crystal; symmetry; method; result
CdNi4Tm; F-43m; r2SCAN meta-GGA; "ratio of the two largest principal plasma energies (smaller/larger) 1; planar-surface αs 37 %; light transmittance τv of a layer of thickness 10 nm under daylight illumination 30 %; Q_LSP (−ε′/ε″) at 800 nm 0.344; R at 800 nm 67 %; reflectance contrast between polarisations at 800 nm 0 points"
CaMgAl; Cmcm; r2SCAN meta-GGA; "ratio of the two largest principal plasma energies (smaller/larger) 0.71; planar-surface αs 30 %; light transmittance τv of a layer of thickness 10 nm under daylight illumination 32 %; Q_LSP (−ε′/ε″) at 633 nm 0.89; R at 633 nm 70 %; reflectance contrast between polarisations at 633 nm 15 points"
Pd5MgTe; P4/mmm; r2SCAN meta-GGA; "ratio of the two largest principal plasma energies (smaller/larger) 0.74; planar-surface αs 35 %; light transmittance τv of a layer of thickness 10 nm under daylight illumination 22 %; Q_LSP (−ε′/ε″) at 633 nm 0.52; R at 633 nm 66 %; reflectance contrast between polarisations at 633 nm 5 points"
Mo2S3 (dimolybdenum trisulfide); P21/m; r2SCAN meta-GGA; "ratio of the two largest principal plasma energies (smaller/larger) 0.29; planar-surface αs 58 %; light transmittance τv of a layer of thickness 200 nm under daylight illumination 0.00 %; Q_LSP (−ε′/ε″) at 555 nm 0.00; R at 555 nm 40 %; reflectance contrast between polarisations at 555 nm 8 points"